| Crystal | Space group | Case | Theory | Remark | Result |
|---|---|---|---|---|---|
| Co2PdNi2 | I4/mmm | (101) surface, 10.0 Å film | DFT-PBEsol | - | density of states within about 0.2 eV of the Fermi energy 1.189 states/eV per atom; near-E_F spin polarization -73.84 %; maximum site-projected spin moment 1.973 μB |
| BiTaTi2 | - | thin (110)-oriented layer, film thickness ~12 Å | DFT-HSE06 | - | density of states within about 0.2 eV of the Fermi energy 0.519 states/eV per atom |
| CoRh8 | I4/mmm, no. 139 | - | DFT-r2SCAN | not the ground state | density of states within about 0.2 eV of the Fermi energy 1.433 states/eV per atom; near-E_F spin polarization 18.28 %; maximum site-projected spin moment 2.099 μB |
| Co4MnNi4 | - | thin (100)-oriented layer, thickness t ≈ 11 Å (ordered-cell indices), Pd substitution at the outermost Ni sites | vdW-DF2 | - | density of states within about 0.2 eV of the Fermi energy 1.275 states/eV per atom; near-E_F spin polarization -45.73 %; maximum site-projected spin moment 3.231 μB |